DFT results

Calculations on Ti<sub>2</sub>GeSi<sub>2</sub> in Immm (on the lattice of Ti2PtSi2) with TM yield a density of states N(E) averaged over approximately E<sub>F</sub> ± 0.2 eV of 0.674 states/eV per atom. With hybrid DFT (HSE06), we obtain for Al<sub>2</sub>AuAg<sub>3</sub>La<sub>2</sub>Mg<sub>2</sub> in C2 a density of states N(E) averaged over approximately E<sub>F</sub> ± 0.2 eV of 0.612 states/eV per atom. With hybrid DFT (HSE06), we obtain for Ti2Ta2Ru in I4/mmm (on the lattice of Ti2Mo2Ru) a density of states N(E) averaged over approximately E<sub>F</sub> ± 0.2 eV of 0.891 states/eV per atom. With HISS, we obtain for ordered Sn<sub>0.4</sub>Si<sub>0.2</sub>Ge<sub>0.4</sub> in R3m (at 2 GPa) a density of states N(E) averaged over approximately E<sub>F</sub> ± 0.2 eV of 0.032 states/eV per atom.